Simulation summary

crystal; space group; case; method; remark; result
MgO; Fm-3m; Re on Mg's site; DD-RSH-CAM; "a charge may not be stable; the carriers may be the host's own"; most positive stable charge state 5 e
B2 RuAl; Pm3̄m; iron incorporated on the ruthenium sublattice; PBEsol; not checked against measurements; "formation energy relative to the unstrained crystal at -1.5% hydrostatic volume strain -32 meV; formation energy relative to the unstrained crystal at +1.5% hydrostatic volume strain 25 meV; change in defect formation energy at -2% biaxial strain in the (001) plane -56 meV; change in defect formation energy at +2% biaxial strain in the (001) plane 24 meV; formation energy change ΔE_form (uniaxial stress ∥ [100], -1% strain) -8 meV; formation energy change ΔE_form (uniaxial stress ∥ [100], +1% strain) 6 meV"
tetragonal (P42/nmc) HfO2 with Zr on 50% of the cation sites, with the dopants filling adjacent cation planes in turn, normal to the polar phase's a axis; -; stress-free, Hf16Zr16O64 cell; r2SCAN+rVV10; not checked against measurements; ⟨ε_∞⟩ 4.94
dissociative ionization of gaseous FeCl(CO)₄ by electron impact to give FeCl(CO)₃ + CO⁺ + 2 e⁻; -; -; PBE0-D3(BJ)//ωB97X-D3(BJ); "not checked against measurements; a ground state's spin is unsure"; thermodynamic energy threshold E_thr at 0 K 15.02 eV
interstitial H₂ molecule in amorphous In-Ga-Zn oxide (In:Ga:Zn = 1:3:6); -; average over sites adjacent to voids; r2SCAN + transition-state theory; "a learned potential made the glass; not checked against measurements"; "log10 of the rate per second for H₂ converting to one H on a metal site and a hydroxyl, lowest-barrier path, charge 0, at 100 °C 5.6; log10 of the rate per second for H₂ converting to one H on a metal site and a hydroxyl, lowest-barrier path, charge 0, at 250 °C 7.3; log10 of the rate per second for H₂ converting to one H on a metal site and a hydroxyl, lowest-barrier path, charge 0, at 400 °C 8.2"
the reaction TiF4(g) + 12 SiH2Cl2(g) → TiSi2(s) + 8 SiHCl3(g) + 2 SiF2(g) + 8 H2(g); -; -; ωB97M(2) with measured sublimation enthalpies and rev-vdW-DF2's formation energy of the solid; the same calculation in ωB97M-V missed its lab check; ΔH_298K for the reaction 0.52 eV
amorphous 5:1:3 indium-gallium-zinc oxide; -; "In atom (bonded to 6 O; 3.83 Å from the defect) at an O vacancy holding one H (charge -1; as H on metal; the missing O was bonded to 1 Ga and 2 Zn; nearest metals Zn at 2.0 Å, Zn at 2.0 Å, Ga at 2.1 Å, In at 2.6 Å and Ga at 3.3 Å)"; r²SCAN; "not checked against measurements; a learned potential made the glass; metals trap two of the electrons, and in HSE06 such forms are almost never as stable as charge +1; without the cell's charged background, about 0.2 eV higher per unit of positive charge; with the core hole its sign may differ"; "initial-state In 1s core-level shift (CLS) from the mean In binding energy in the defect-free film -0.38 eV; In 1s BE shift (initial state only, same atom, defective minus pristine) -0.03 eV"
Y2Mo3Si4; P21/c; r2SCAN structure, axes c < a < b; r2SCAN + Boltzmann transport with a constant relaxation time; this method missed its lab check on Hall coefficients for a constant mean free path; direction-averaged ordinary low-field Hall coefficient R_H at 295 K (negative for electrons) -12.2 ×10⁻¹⁰ m³/C
H interstitial near Si₃N₄ on both polar faces of Al₀.₂₅Ga₀.₇₅N; -; 5.4 Å into the amorphous Si3N4 from interface 2, the N face, (000-1), of Al0.25Ga0.75N against Si3N4, bonded to 1 N at charge +1, bonded to 1 Si at charge -1, Fermi level at the VBM of Al0.25Ga0.75N, against H2 molecules; HSE06; "one site in one model; not checked against measurements"; defect formation energy E_f for q = +1 -3.30 eV
gaseous IrCp(PH3); -; name: (cyclopentadienyl)(phosphine)iridium; PBE0-D3(BJ)//ωB97X-D3(BJ); the singlet is spin-contaminated, so the true gap is probably about twice this; E(singlet) − E(triplet) 0.20 eV
Si₀.₅Ge₀.₅(100)-(2×1):H (1 H per dimer atom); -; reaction Ge-H* + SiHCl3 → Ge-SiHCl2* + HCl, supercell area 1.22 nm², p_gas = 10 Pa; transition-state theory on rev-vdW-DF2//r2SCAN+rVV10; "this method missed its lab check on sticking probabilities; an upper limit; one random arrangement of the alloy; other bonds change too; with estimated vibrations"; log10 of the forward rate constant from the adsorbed state (s⁻¹) at 250 °C -2.6
SiI2N(C(CH3)(NCH3))(CH3) adsorbed on Si-terminated MnP-type RhSi(011) (axes b < a < c); -; -; rev-vdW-DF2; some starts fell apart, so it may be short-lived; "smallest bond length between N of the adsorbate and Si of the surface 1.88 Å; smallest bond length between Si of the adsorbate and Rh of the surface 2.38 Å; smallest bond length between I of the adsorbate and Rh of the surface 3.04 Å; smallest bond length between I of the adsorbate and Si of the surface 2.73 Å; maximum C-N bond length within the adsorbate 1.47 Å; C–C bond length in the adsorbate 1.50 Å"